{"compound": "Ru(0001), with a quarter layer of O in hcp hollows (2×2)", "system": "surface Ru atom (bonded to 9 Ru, and to C of the adsorbate; 1.1 Å below the adsorbate-free surface's top heavy atom) beside intact adsorbed CpH, coverage 0.99 per nm²", "method": "r²SCAN on r²SCAN+rVV10 geometries", "remark": "a bond of the surface opens", "Bader charge of Ru (ground state) [e]": 0.11, "Bader charge of Ru (with the core hole, counting its charge) [e]": -0.20}